DFT results

Calculations on the product complex of the gas-phase protolysis TaH2Cp2Cl + HCl → TaHCp2Cl2 + H2 (singlet state) with ωB97X-D3(BJ) yield an interatomic distance for the H-H bond made in the reaction of 0.76 Å and a Mayer bond index for the H-H bond formed by the reaction of 0.98.
With ωB97X-D3(BJ), we obtain for the GeH3OCH3 + CH3OH → GeH2(OCH3)2 + H2 TS (protolysis, gas phase) (on the singlet potential energy surface) an incipient H–H bond length of 1.12 Å and a MBO of the forming H–H bond of 0.42.
With ωB97X-D3(BJ), we obtain for the gas-phase oxidative addition MoHCp(CO)2 + H2 → MoH3Cp(CO)2 an interatomic distance across the former H–H bond in the product of 1.60 Å, a Mayer bond order of the broken H–H bond in the product of 0.07, a length of the newly formed Mo–H bond in the product of 1.69 Å, a MBO(Mo–H) for the new bond in the product of 0.74 and a Hirshfeld partial charge on Mo in the reaction product of 0.31 e.
With ωB97X-D3(BJ), we obtain for the gas-phase abstraction W(CH3)6 + H → W(CH2)(CH3)5 + H2 a new H-H bond length (product 2) of 0.76 Å and a Mayer bond order (MBO) of the H–H bond formed in the second product of 1.00.